r²SCAN run on tetragonal zircon BiVO4 (space group I41/amd), W substituting for V, 1 in 6 finished: cell parameter a = 7.339 Å, c-axis length = 6.525 Å, average bond length at the dopant site (4 nearest neighbors) = 1.770 Å, relative change in volume per atom = 2.291 %
PBEsol run on TiHf2Ge2 (space group P4/mbm) finished: density of electronic states g(E) within roughly 0.4 eV on either side of the Fermi level = 0.772 states/eV per atom
PBEsol run on Ag2ThBa2Se5 (space group C2/m), (010) surface plane, 6.5 Å thick film finished: specific surface energy = 0.8 J m⁻²
MACE-MPA-0 (machine-learned potential) run on VRb2Cl4Br2 (space group I4/mmm), Cs_Rb, on 1 of 8 sublattice sites finished: ΔE_sub = -0.2 eV
HSE12 run on AgMgF4 (space group P21/c) finished: density of electronic states g(E) within roughly 0.4 eV on either side of the Fermi level = 0.192 states/eV per atom
r²SCAN run on CsCl-type iron monosilicide, In_Fe, on 1 of 16 sublattice sites finished: ΔE_sub = 6.7 eV
r²SCAN run on Mg3TiCoRh3 (space group I212121) finished: atomic volume = 14 Å^3/atom
rVV10 run on SnHf3S8 (space group P2/m), free-standing 2D crystal, 1L finished: harmonic average of the effective mass of holes over crystal directions = 0.378 m_0
LDA run on TiP2S6 (space group R3), Vac_Ti^0, 36-site supercell (remark: doubtful) finished: total spin moment per cell = 0.253 Bohr magnetons, largest single-site spin moment (m_max) = 0.154 Bohr magnetons
optB88-vdW run on AgYCa2 (space group P4mm), (110) surface plane, 10.3 Å thick film finished: density of electronic states g(E) within roughly 0.2 eV on either side of the Fermi level = 1.207 states/eV per atom
vdW-DF run on RbAuTe (space group P63/mmc), Ba substituting for Rb, 1 in 8 (remark: doubtful) finished: ΔE_sub = -1.0 eV
SevenNet-l3i5 (machine-learned potential) run on NiTaSi (space group P-62m), Vac_Ni^0, 27-atom host supercell, chemical potentials taken from the elemental phases finished: formation enthalpy = 1.5 eV
r²SCAN run on Pd3S2 (space group R32) finished: density of electronic states g(E) within roughly 0.2 eV on either side of the Fermi level = 0.362 states/eV per atom
HSE06+D3(BJ) run on NbSe2 (niobium(IV) selenide) (space group P63/mmc), Ta_Nb (site 1 of 2), on 1 of 12 sublattice sites finished: density of electronic states g(E) within roughly 0.4 eV on either side of the Fermi level = 0.475 states/eV per atom
PBEsol run on Sn2GeSi3C2 (space group Pm) finished: density of electronic states g(E) within roughly 0.4 eV on either side of the Fermi level = 0.242 states/eV per atom
PBEsol run on CuBC4N4 (copper(I) tetracyanoborate) (space group P-43m), Co_Cu, on 1 of 4 sublattice sites finished: ΔE_sub = 0.9 eV
r²SCAN run on Pb5Sn3Te8 (space group Cmmm) finished: cell parameter a = 12.94 Å, lattice parameter b = 12.95 Å, c-axis length = 6.490 Å
r2SCAN+rVV10 run on PtGeS2Se (space group C2/m), P_S (2-fold site), dopant: P, 12.5% finished: total spin moment per cell = 1 Bohr magnetons, largest single-site spin moment (m_max) = 0.445 Bohr magnetons
r²SCAN run on In2PdRh3Y2 (space group P3m1), Pd_Rh^0 (next to 3 In, 1 Pd, 3 Rh and 4 Y), 32-site supercell finished: average outward movement of the atoms coordinating the defect site = 0.016 Å, largest host-atom relaxation distance = 0.052 Å
r²SCAN run on Hf3RhPd2Al3 (space group P-62m), (10-10) surface, 6.2 Å film finished: vacuum work function = 3.8 eV
HSEsol run on GdSr2O4 (space group Pbam), (010) surface plane, 10.0 Å thick film finished: net magnetization = 0.9 Bohr magnetons per atom
PBEsol run on Pd4Ti2ZrSb4 (space group I-42m) finished: enthalpy of formation = -0.7 eV/atom
HSE06 run on Ni5Co (space group P4/mmm), (101) surface plane, 11.9 Å thick film (remark: doubtful: the cells may be in different spin or electronic states, so their differences needn't come from the stated change) finished: vacuum work function = 4.0 eV
WC run on hexagonal tantalum heminitride (space group P-31m), Li_Ta, on 1 of 18 sublattice sites finished: density of electronic states g(E) within roughly 0.4 eV on either side of the Fermi level = 0.326 states/eV per atom